amorphous InGaZnO4 (cooled at 270 K/ps), O atom (bonded to 1 In and 3 Ga; 3.89 Å from the defect) at an O vacancy (charge 0; the missing O was bonded to 1 In and 2 Ga; nearest metals Ga at 1.7 Å, In at 2.0 Å, Ga at 2.1 Å, Ga at 3.0 Å and Zn at 3.3 Å) | DFT (r2SCAN) (remark: not checked against measurements; a learned potential made the glass; with the core hole its sign may differ) | O 1s binding energy shift in the initial-state approximation, relative to the O mean in the pristine film: 0.65 eV | initial-state ΔBE(O 1s) vs. the same atom without the defect: -0.18 eV